First-principles data

At the HSEsol level, ordered In0.8Ga0.2P (100) (space group I-4m2, No. 119) (6.1 Å film) shows an E_vac − E_CBM of 4.57 eV.